First-principles data

We ran HSE06 on r2SCAN geometries on an O atom (bonded to 3 In and 1 Ga; 3.36 Å from the defect) at interstitial H (charge -1; as a hydroxyl; nearest metals Ga at 2.3 Å, In at 2.4 Å, Ga at 2.6 Å, Zn at 2.6 Å and In at 2.6 Å) in amorphous mixed oxide of indium, gallium and zinc in the atomic proportions 1:2:1 (remark: such values missed their lab check; a learned potential made the glass; metals trap two of the electrons, and in HSE06 such forms are almost never as stable as charge +1; includes a lasting rearrangement of the glass) and found that its quadrupole coupling C_Q of ¹⁷O is -2.80 MHz. When an O atom (neighbours Ga at 1.80 Å (which has 4 O), Zn at 1.92 Å (4 O), Zn at 1.94 Å (2 O); 2.68 Å from the defect) at an O vacancy (charge 0; the missing O was bonded to 1 Ga and 2 Zn; nearest metals Zn at 1.4 Å, Zn at 1.6 Å, Ga at 1.6 Å, Zn at 3.5 Å and Ga at 3.6 Å) in amorphous InGaZnO4 of low density (5.24 g/cm³) is calculated with LAK on r2SCAN geometries (remark: such values missed their lab check; a learned potential made the glass), the quadrupole coupling C_Q of ¹⁷O is 4.77 MHz and the field-gradient asymmetry η is 0.80. When an O atom (bonded to 2 Ga and 1 Zn; 3.40 Å from the defect) at an O vacancy (charge 0; the missing O was bonded to 1 In, 1 Ga and 1 Zn; nearest metals Zn at 1.7 Å, In at 2.0 Å, Ga at 2.6 Å, Zn at 3.2 Å and Ga at 3.6 Å) in amorphous In-Ga-Zn oxide (In:Ga:Zn = 1:3:2) is calculated with r2SCAN (remark: such values missed their lab check; a learned potential made the glass), the quadrupole coupling C_Q of ¹⁷O is 3.74 MHz and the field-gradient asymmetry η is 0.39. We ran r2SCAN on an O atom (neighbours Ga at 1.92 Å (which has 6 O), In at 2.01 Å (5 O), In at 2.06 Å (4 O); 3.33 Å from the defect) at an O vacancy holding one H (charge -1; as H on metal; the missing O was bonded to 3 In and 1 Zn; nearest metals Zn at 1.9 Å, In at 2.2 Å, In at 2.2 Å, In at 2.8 Å and Zn at 3.5 Å) in amorphous mixed oxide of indium, gallium and zinc in the atomic proportions 2:1:1 (remark: such values missed their lab check; a learned potential made the glass; it may ionize in a larger cell; metals trap two of the electrons, and in HSE06 such forms are almost never as stable as charge +1) and found that its quadrupole coupling C_Q of ¹⁷O is 4.18 MHz and its field-gradient asymmetry η is 0.52. When an O atom (bonded to 1 Ga and 2 Zn at 1.80 to 2.03 Å) in amorphous mixed oxide of indium, gallium and zinc in the atomic proportions 1:1:2 (quenched, defect-free, sample ID 5) is calculated with r2SCAN with semicore states (remark: such values missed their lab check; a learned potential made the glass), the quadrupole coupling C_Q of ¹⁷O is 4.66 MHz. We ran r2SCAN with semicore states on an O atom (bonded to 1 In, 1 Ga and 1 Zn at 1.83 to 1.99 Å) in amorphous In-Ga-Zn oxide (In:Ga:Zn = 5:1:3) (defect-free, quenched sample 3) (remark: such values missed their lab check; a learned potential made the glass) and found that its quadrupole coupling C_Q of ¹⁷O is 5.02 MHz. We ran r2SCAN with semicore states on an O atom (bonded to 2 In and 2 Zn at 1.98 to 2.27 Å) in amorphous mixed oxide of indium, gallium and zinc in the atomic proportions 3:1:2 (quenched, defect-free, sample ID 1) (remark: such values missed their lab check; a learned potential made the glass) and found that its quadrupole coupling C_Q of ¹⁷O is 2.94 MHz.